Computed values

* SrMg2Rh (Cmcm, No. 63), (001)-oriented surface, 4.0 Å slab: DFT-PBEsol (remark: doubtful) work function 3.36 eV
* Y5Sc4In4 (I4/m, No. 87), (101)-oriented surface, 8.8 Å slab: r2SCAN+D3(BJ) work function 3.25 eV